Computed values

Within rev-vdW-DF2//r2SCAN+rVV10, the reaction MoCl5 → MoCl4* + Cl* at a full inhibitor layer of pyridine (bound by pyridine → C5H4N* + ½ H2; 4.7 per nm²) on bare copper(111) (simulation cell cross-section 1.48 nm²) (remark: not checked against measurements; from a constrained structure, not a true saddle; the adsorbed precursor is ionized, so this holds only at about one per cell; the inhibitors move aside, over an unknown barrier; the top may be a constrained point on the way into the layer) is found to have a reaction barrier from the adsorbed state of 1.57 eV.
Within r2SCAN+rVV10, the etch step (*C)3Si(OH) + HF(g) + HF(g) → (*C)3SiF + HF(g) + H2O(g) (HF replacing OH, with a second HF as the proton's relay) on 4H-SiC(0001), with one OH on each top Si atom (0.98 nm^2 surface supercell) (remark: this method missed its lab check on barriers; on the hexagonally stacked one of this polytype's two terraces) is found to have an energy barrier from the adsorbed state of 1.90 eV, a transition state energy with respect to the separated reactants of 0.80 eV and a barrier for the reverse step, starting from the adsorbed products of 2.08 eV.
The reaction Si-O + H2 → Si-H + H-O of one molecule with one Si-O bond in a-SiOC (9 at.% C, H-free, Si42C10O64 supercell) (at the bond with the lowest TS energy found) was studied in rev-vdW-DF2 on r2SCAN+rVV10 geometries (remark: barely checked against measurements; the glass is a bond-switching model; probably about 0.2 eV too low, to judge by coupled cluster on molecules), where its activation energy E_a from the lowest-energy pre-reaction state at the bond equals 1.63 eV.
Within RPBE//r2SCAN+rVV10, the reaction O-H* + SnCl4 → O-SnCl3* + HCl (first ligand exchange) on hydroxylated rutile-SnO2(110) carrying 4.7 terminal OH nm⁻² and 4.7 bridging OH nm⁻² (periodic surface cell, 1.29 nm²) (remark: r2SCAN+rVV10 missed its lab check on barriers; a higher saddle may lie on the way; no saddle was found; sensitive to the slab's thickness) is found to have an energy barrier measured from the adsorbed state of 0.40 eV and an energetic span δE, max(E_j − E_i) with state j after state i, desorption included of 0.94 eV.
The reaction SiH2Cl2(g) → SiH2Cl* + Cl* (dissociative adsorption; SiH2Cl goes to the P atom and Cl to the Si atom) at the two atoms of one dimer (bare Si and bare P) on otherwise H-covered Si(001) with a (2×1) reconstruction (periodic surface cell, 2.36 nm²) was studied in HSE06-D3(BJ)//r2SCAN+rVV10 (remark: r2SCAN+rVV10 missed its lab check on barriers; a barrierless path may exist; its electronic state is in doubt), where its energy barrier measured from the adsorbed state equals 0.99 eV, its E_TS relative to separated reactants equals 0.49 eV, its activation energy for the back reaction equals 1.45 eV and its overall activation energy, largest rise from any state to a later one equals 0.99 eV.
Within ωB97M-V//r2SCAN+rVV10 with a CCSD(T) cluster correction, the reaction GaCl3(g) + H* → GaCl2* + HCl(g) (exchange with a surface group; the two bonds swap partners) at a surface Ge atom next to Si on H-covered Si(001)-2×1 (periodic surface cell, 2.36 nm²) (remark: not checked against measurements) is found to have an energy barrier measured from the adsorbed state of 1.29 eV, an E_TS relative to separated reactants of 0.61 eV, a ΔE‡_rev (adsorbed products) of 0.96 eV and an energetic span δE, max(E_j − E_i) with state j after state i, desorption included of 1.29 eV.
The reaction C3H9OSi* + H* → C3H10OSi at a full inhibitor layer of (dimethylamino)trimethylsilane (bound by SiMe3(NMe2) + H* → SiC3H9* + C2H7N; 2.5 per nm²) on amorphous HfO2 with 6.7 OH per nm² (1.19 nm² cell) was studied in optB88-vdW//r2SCAN+rVV10 (remark: r2SCAN+rVV10 missed its lab check on layers' densities and losses; one patch of a glass that a learned potential made), where its kinetic barrier equals 0.74 eV, its reaction energy excluding product desorption equals 0.72 eV, its reaction energy to the separated products equals 2.25 eV and its by-product desorption energy equals 1.53 eV.
Within rev-vdW-DF2//r2SCAN+rVV10, the reaction N-H* + Hf(NMe2)4 → N-Hf(NMe2)3* + HNMe2 (Hf(NMe2)4 = tetrakis(dimethylamido)hafnium) on amorphous Si3N4 slab terminated by F (4.3 per nm²) and NH (4.3 per nm²) (simulation cell cross-section 1.16 nm²) (remark: r2SCAN+rVV10 missed its lab check on barriers; crowded by its periodic images; its edge-sharing tetrahedra may be unusually reactive; one patch of a glass that a learned potential made; the slab has a lower form) is found to have a reaction barrier from the adsorbed state of 0.55 eV and an E_TS relative to the separated reactants of -0.64 eV.
Within optB88-vdW//r2SCAN+rVV10, the reaction Ru(C6H6)(chd) → Ru(chd)* + C6H6* (Ru(C6H6)(chd) = (benzene)(1,3-cyclohexadiene)ruthenium) at a full inhibitor layer of bis(dimethylamino)dimethylsilane (bound by SiMe2(NMe2)2 → SiC4H12N* + C2H6N*; 1.1 per nm²) on pristine TiN(100) (simulation cell cross-section 1.78 nm²) (remark: not checked against measurements; an unconfirmed saddle; its electronic state is in doubt) is found to have a reaction barrier from the adsorbed state of 1.72 eV.
Within rev-vdW-DF2//r2SCAN+rVV10, the reaction In(CH3)3(g) + H* → In(CH3)2* + CH4(g) (exchange with a surface group; the molecule's C atom bonds to the surface group's H atom, and the rest of the molecule stays on the surface) at a surface P atom on H:In0.5Ga0.5P(001)-2×2 (one hydrogen bonded to each dimer, in-plane cell area 1.28 nm²) (remark: not checked against measurements; one random arrangement of the alloy) is found to have an energy barrier measured from the adsorbed state of 0.77 eV, an E_TS relative to separated reactants of -0.12 eV, a ΔE‡_rev (adsorbed products) of 1.29 eV and an energetic span δE, max(E_j − E_i) with state j after state i, desorption included of 0.77 eV.
The reaction SiCl2(g) + Cl* → SiCl3* (insertion in a surface bond) at a surface Ge atom on Cl-terminated Ge(110) (periodic surface cell, 1.36 nm²) was studied in ωB97M-V//r2SCAN+rVV10 with a CCSD(T) cluster correction (remark: not checked against measurements; includes the strain of a crowded layer), where its energy barrier measured from the adsorbed state equals 0.73 eV, its E_TS relative to separated reactants equals 0.34 eV, its activation energy for the back reaction equals 2.01 eV and its overall activation energy, largest rise from any state to a later one equals 0.73 eV.
Within r2SCAN+rVV10, the reaction SiH2Cl* → SiH2* + Cl* (decomposition of an adsorbed fragment; the group's Cl moves to a surface Si atom that is three or more bonds from its site, and its Si atom bonds to a surface Si atom that is two bonds from its site) at the two atoms of one dimer (Si-SiH2Cl and Si-Cl) on otherwise clean Si(001)-(2×1) surface (periodic surface cell, 2.36 nm²) (remark: this method missed its lab check on barriers; a state with two lone dangling bonds may have a lower, spin-polarized form) is found to have an activation energy barrier (E_a) of 0.63 eV and an activation energy for the back reaction of 1.31 eV.
Within ωB97M-V//r2SCAN+rVV10, the reaction hexyne → C6H10(HO)* (in which the surface's Si-O bond parts, with what it took from the surface in brackets; hexyne = 3-hexyne) on non-crystalline SiO2 with 4.1 surface OH groups per square nanometer (simulation cell cross-section 1.45 nm²) (remark: r2SCAN+rVV10 missed its lab check on barriers; one patch of a glass that a learned potential made; the slab has a lower form) is found to have a reaction barrier from the adsorbed state of 2.18 eV and an E_TS relative to the separated reactants of 1.32 eV.
Within r2SCAN+rVV10, the reaction O-H* + MoO2Br2 → O-MoOBr2(OH)* on Cu2O(100) with 5.6 bridging OH/nm² (model of native copper oxide) (simulation cell cross-section 1.43 nm²) (remark: this method missed its lab check on barriers; an electron probably moves on adsorption) is found to have a reaction barrier from the adsorbed state of 1.17 eV.
The reaction Si2H6(g) + H* → SiH3* + SiH4(g) (exchange with a surface group; the molecule's Si atom bonds to the surface group's H atom, and the rest of the molecule stays on the surface) at a surface P atom on H/InP(001)-(2×2) (one H on each dimer, 1.39 nm² cell) was studied in RPBE//r2SCAN+rVV10 (remark: not checked against measurements), where its reaction barrier with respect to the adsorbed initial state equals 1.62 eV, its TS energy relative to isolated reactants equals 1.89 eV, its ΔE‡_rev (adsorbed products → TS) equals 1.70 eV and its overall barrier height including desorption, max(E_j − E_i) over all states i and later states j equals 1.89 eV.
The etch step *RuO2 + *F → RuO2F(g) (the Ru is an adatom, and takes F from the terrace) on Ru(0001) with its terrace covered by 1.0 F per nm² (1.01 nm^2 surface supercell) was studied in r2SCAN+rVV10 (remark: not checked against measurements; a higher saddle may lie on the way; a structure isn't fully relaxed), where its forward activation energy equals 0.48 eV and its barrier for the reverse step, starting from the adsorbed products equals 0.67 eV.